Q: What does r2SCAN+rVV10, from the optical spectrum give for La4Te3 (I-43d, no. 220)?
A: The intraband plasma energy ħω_p is 1.18 eV.

Q: What does r2SCAN, from the optical spectrum give for Tl5Dy4 (P63/mcm, no. 193)?
A: The intraband plasma energy ħω_p is 2.79 eV.